Computed values

With r2SCAN+rVV10, we obtain for HF/4H-SiC(11-20) at 7.5 HF nm⁻², from the clean surface (1.07 nm² cell) a mean atoms-in-molecules (AIM) charge by Bader partitioning for added F with Si coordination number 1 of -0.88 e and a mean F-Si bond length for added F bonded to 1 Si of 1.606 Å.
With r2SCAN+rVV10, we obtain for bare TiO2-terminated tetragonal SrTiO3(001) after adsorption of 0.8 HF per nm² (1.21 nm² cell) a mean atoms-in-molecules (AIM) charge by Bader partitioning for added F with Ti coordination number 1 of -0.64 e and a mean F-Ti bond length for added F bonded to 1 Ti of 1.776 Å.